zinc blende boron phosphide (No. 216), La replacing B (La_B), charge +1, 1 unpaired electron, La relaxed off the site
functional: HSE06
remark: rough, as its electronic state depends on the k-points
minimum lanthanum–boron separation within the combined coordination environment of La and its starting site: 2.68 Å
radial force constant for the shortest La–B contact (counting B atoms neighbouring La or its unrelaxed site): 4.0 eV/Å²
lanthanum–boron separation (2nd closest B atom neighbouring La or its initial position): 2.72 Å
longitudinal force constant between La and the 2nd nearest of the B atoms neighboring it or its starting site: 3.5 eV/Å²
4th shortest La···P contact distance among P atoms adjacent to La or to its initial position: 2.75 Å
stretching constant k(La–P) for the 4th nearest P among atoms neighboring La or its starting site: 8.4 eV/Å²